Calculated properties

With PBEsol on rescaled r2SCAN geometries, we obtain for an isolated [100] wire in vacuum, 1.17 nm in diameter, of OsAl [Pm-3m, #221] (24 atoms/cell, cell formula Al12Os12) (remark: not checked against measurements) an E − E_bulk per atom at 0 K of 0.855 eV per atom and an effective surface energy γ_eff at 0 K (excess energy per nominal area) of 2.98 J/m2.

Calculations on a free-standing 0.86 nm diameter [110] nanowire of Al3Ti [I4/mmm] (D022 structure, 20 atoms per repeat, as Al15Ti5) with r²SCAN (remark: not checked against measurements; magnetic here, unlike the bulk, perhaps spuriously) yield an E − E_bulk per atom at 0 K of 0.833 eV per atom and an effective surface energy γ_eff at 0 K (excess energy per nominal area) of 1.83 J/m2.

With RPBE on rescaled r2SCAN geometries, we obtain for a self-supporting film (orientation (001), thickness 1.94 nm) of Al3Zr [I4/mmm, #139] (D0_23 structure, 13-layer slab, both surfaces Al-terminated, cut plane 2.14 Å above the next mixed Al/Zr layer) (remark: not checked against measurements) an energy ΔE above the bulk crystal at T = 0 K with Al metal as the reservoir for atoms in excess of stoichiometry of 0.137 eV per atom and a surface energy per nominal area at 0 K (excess atoms referenced to Al metal) of 1.21 J/m2.

With r²SCAN, we obtain for a free-standing 0.45 nm diameter [2-1-10] nanowire of Re [P63/mmc] (3 atoms per repeat) (remark: not checked against measurements; magnetic here, unlike the bulk, perhaps spuriously) an E − E_bulk per atom at 0 K of 3.111 eV per atom and an effective surface energy γ_eff at 0 K (excess energy per nominal area) of 3.83 J/m2.

With RPBE on rescaled r2SCAN geometries, we obtain for a self-supporting film (orientation (001), thickness 1.05 nm) of Ni2Si [Pnma, #62] (18 atomic layers thick, Ni surface and Si subsurface layers on each side, 0.64 Å apart before relaxation) (remark: not checked against measurements) an E − E_bulk per atom at 0 K of 0.230 eV per atom and an effective surface energy γ_eff at 0 K (excess energy per nominal area) of 1.75 J/m2.

With RPBE on rescaled r2SCAN geometries, we obtain for an isolated [100] wire in vacuum, 1.95 nm in diameter, of Mo [Im-3m, #229] (60-atom repeat unit) (remark: not checked against measurements) an E − E_bulk per atom at 0 K of 0.578 eV per atom and an effective surface energy γ_eff at 0 K (excess energy per nominal area) of 2.84 J/m2.

With PBEsol on rescaled r2SCAN geometries, we obtain for a free-standing 0.44 nm thick (100) film of OsSi [Pm-3m] (3 atomic layers, both faces Si-terminated) (remark: not checked against measurements) an energy ΔE above the bulk crystal at T = 0 K with diamond-phase Si as the reservoir for atoms in excess of stoichiometry of 0.671 eV per atom and a surface energy per nominal area at 0 K (excess atoms referenced to diamond-cubic Si) of 1.87 J/m2.

With RPBE on rescaled r2SCAN geometries, we obtain for a self-supporting film (orientation (010), thickness 1.7 nm) of HfSi2 [Cmcm, #63] (11 atomic layers thick, Si surface and Hf subsurface layers on each side, 2.10 Å apart before relaxation) (remark: not checked against measurements) an energy ΔE above the bulk crystal at T = 0 K with diamond-phase Si as the reservoir for atoms in excess of stoichiometry of 0.197 eV per atom and a surface energy per nominal area at 0 K (excess atoms referenced to diamond-cubic Si) of 1.63 J/m2.

Calculations on an isolated [10-10] wire in vacuum, 0.61 nm in diameter, of Ni2Al3 [P-3m1, #164] (15 atoms/cell, cell formula Al9Ni6) with PBEsol on rescaled r2SCAN geometries (remark: not checked against measurements) yield an E − E_bulk per atom at 0 K of 1.169 eV per atom and an effective surface energy γ_eff at 0 K (excess energy per nominal area) of 2.12 J/m2.

Calculations on an isolated [001] wire in vacuum, 0.94 nm in diameter, of Al3Hf [I4/mmm, #139] (Al3Ti-type (D022), 36 atoms per axial period, composition Al27Hf9) with RPBE on rescaled r2SCAN geometries (remark: not checked against measurements; partly reconstructed from the ideal cut; a lower structure may have been missed) yield an E − E_bulk per atom at 0 K of 0.753 eV per atom and an effective surface energy γ_eff at 0 K (excess energy per nominal area) of 1.62 J/m2.

Calculations on a self-supporting film (orientation (100), thickness 1.24 nm) of Nb3Al [Pm-3n, #223] (9-layer slab, Al/Nb-terminated on both sides) with r²SCAN (remark: not checked against measurements; magnetic here, unlike the bulk, perhaps spuriously) yield an energy ΔE above the bulk crystal at T = 0 K with Al metal as the reservoir for atoms in excess of stoichiometry of 0.350 eV per atom and a surface energy per nominal area at 0 K (excess atoms referenced to Al metal) of 1.97 J/m2.

With r²SCAN, we obtain for a self-supporting film (orientation (101), thickness 1.17 nm) of Ta2Si [I4/mcm, #140] (18 atomic layers thick, Ta surface and Si subsurface layers on each side, 0.34 Å apart before relaxation) (remark: not checked against measurements) an E − E_bulk per atom at 0 K of 0.468 eV per atom and an effective surface energy γ_eff at 0 K (excess energy per nominal area) of 2.74 J/m2.